DFT results

transition-state theory on rev-vdW-DF2//r²SCAN+rVV10 run on a-HfO₂ with a surface OH coverage of 6.7 per nm², reaction O-H* + HfCp(OMe)3 → O-Hf(OMe)3* + CpH (HfCp(OMe)3 = (cyclopentadienyl)trimethoxohafnium) at a full inhibitor layer of (dimethylamino)trimethylsilane (bound by SiMe3(NMe2) + H* → SiC3H9* + C2H7N; 2.5 per nm²), 1.19 nm² supercell, gas pressure 10 Pa (remark: not checked against measurements; one patch of a glass that a learned potential made; with estimated vibrations) finished: log10 of the net rate per site in s⁻¹, ignoring competing reactions (150 °C) = -25.8, log10 of the net rate per site in s⁻¹, ignoring competing reactions (250 °C) = -22.2, log10 of the net rate per site in s⁻¹, ignoring competing reactions (350 °C) = -19.8
transition-state theory on rev-vdW-DF2//r²SCAN+rVV10 (no better than guessing on published processes) run on bare cubic TaN(100), distorted versus amorphous SiO2 with 4.1 OH per nm², initial uptake of (cyclopentadienyl)tris(dimethylamido)hafnium with no inhibitor, precursor at 10 Pa (remark: this method missed its lab check on sticking probabilities; first steps on ideal surfaces, not a film's selectivity; one patch of a glass that a learned potential made; the slab has a lower form; this approach missed its lab check on selectivity; uptake on TaN(100) may be too high) finished: log10 of the uptake rate on TaN(100) over that on SiO2 (150 °C) = 0.0, log10 of the uptake rate on TaN(100) over that on SiO2 (250 °C) = 0.0, log10 of the uptake rate on TaN(100) over that on SiO2 (350 °C) = 0.0
optB88-vdW//r²SCAN+rVV10 run on clean W(110), reaction MoCl5 → MoCl4* + Cl* at a full inhibitor layer of butanal (bound by butanal → C4H7O* + ½ H2; 4.0 per nm²), less one molecule per cell,, lateral cell area: 1.48 nm² (remark: not checked against measurements; other bonds change too; the inhibitors move aside, over an unknown barrier) finished: transition-state energy (relative to the separated reactants) = -3.19 eV, activation barrier (from the adsorbed state) = 0.78 eV, shift of the transition-state energy by the inhibitor (inhibited less uninhibited surface, each at its best site) = 2.80 eV, reaction energy (from the separated reactants to the adsorbed products) = -3.14 eV
r²SCAN+rVV10 run on bare Cu(111), reaction Hf(MeCp)2Me2 → Hf(MeCp)2Me* + Me* (Hf(MeCp)2Me2 = dimethylbis(methylcyclopentadienyl)hafnium), 1.48 nm² cell finished: Hf-C distance at the transition state (a bond that the reaction breaks) = 2.84 Å, lower bound on the transition state's imaginary frequency = 33 cm-1
r²SCAN+rVV10 run on Cu2O(100) with 5.6 bridging OH per nm² (a model of copper's native oxide), carrying the product of O-H* + Mo(MeCp)(CO)2(NO) → O-Mo(CO)2(NO)* + MeCpH, H2 adsorbed, lateral cell area: 1.43 nm² finished: shortest distance from the molecule's H to the surface's Mo = 2.06 Å, elongation of the molecule's most stretched H-H bond on adsorption = 5 %, net Bader charge of the adsorbed molecule = -0.01 e
transition-state theory on rev-vdW-DF2//r²SCAN+rVV10 run on amorphous Si3N4 with 4.3 NH2 and 4.3 NH per nm², carrying the product of N-H* + CoCp2 → N-Co(C5H5)* + CpH, H2 adsorbed, 1.16 nm² supercell, gas pressure 10 Pa (remark: not checked against measurements; a bond of the adsorbed molecule is much longer than in the gas; includes a rearrangement of the surface; one patch of a glass that a learned potential made; the precursor's own reaction is doubtful; the reference surface relaxed to a lower form; the slab has a lower form) finished: log10 of the equilibrium fractional coverage by the intact molecule, ignoring reactions (250 °C) = -8.8
optB88-vdW//r²SCAN+rVV10 run on distorted cubic TaN(100), bare, inhibitor layer of butylphosphonic acid (bound by BuPO3H2 → PC4H10O3* + ½ H2), lateral cell area: 1.54 nm² (remark: r2SCAN+rVV10 missed its lab check on layers' densities and losses; its electronic state is in doubt; r2SCAN+rVV10's magnetism here may be an artefact) finished: saturation coverage (until sites run out or further molecules gain over 1.9 eV less than the first) = 5.2 molecules per nm²
RPBE//r²SCAN+rVV10 run on model ruthenium native oxide, disordered RuO₂ on Ru(0001), OH density 3.8 per nm², reaction HfCp(OMe)3 → Hf(C5H5)(OMe)2* + OMe* (HfCp(OMe)3 = (cyclopentadienyl)trimethoxohafnium), lateral cell area: 1.57 nm² (remark: r2SCAN+rVV10 missed its lab check on barriers; includes a change of the surface's moments; includes a rearrangement of the surface; its electronic state is in doubt; one patch of a glass that a learned potential made; the saddle may be that of another motion) finished: activation barrier (from the adsorbed state) = 1.61 eV